rhombohedral CoAlF6 (R-3) was studied in rMS-RPBEl (remark: doubtful: it includes the strain energy of another functional's geometry), where its energy of formation equals -2.44 eV per atom.
Within rev-vdW-DF2, trigonal HgSiS (P3m1) is found to have an energy of formation of -0.12 eV per atom.
CsBe4As2P (C2/m) was studied in SevenNet-0 (machine-learned potential), where its energy of formation equals -0.27 eV per atom.
hexagonal ZrHfN2 (P-6m2) (started as P-6m2) was studied in r²SCAN, where its energy of formation equals -1.96 eV per atom.
Within r²SCAN, rhombohedral Ni4Fe3 (R3) is found to have an energy of formation of -0.04 eV per atom.
tetragonal Co2YSb2 (I4/mmm) was studied in r²SCAN, where its energy of formation equals -0.38 eV per atom.
Within LAK, tetragonal Al5Ir2Co2Rh (P4/mmm) (remark: doubtful: it includes the strain energy of another functional's geometry) is found to have an energy of formation of -0.85 eV per atom.
orthorhombic BeHg3CdSe5 (Imm2) was studied in r²SCAN, where its energy of formation equals -0.42 eV per atom.
Within PBEsol, orthorhombic Pt5Co2Fe (Cmmm) is found to have an energy of formation of -0.10 eV per atom.
monoclinic AgScSrTe3 (C2/m) was studied in rSCAN (remark: doubtful: it includes the strain energy of another functional's geometry), where its energy of formation equals -1.25 eV per atom.
rhombohedral RhPbF6 (R-3m) was studied in PBEsol, where its energy of formation equals -1.85 eV per atom.
Within LDA, cubic ZrSi3 (Pm-3m) is found to have an energy of formation of -0.23 eV per atom.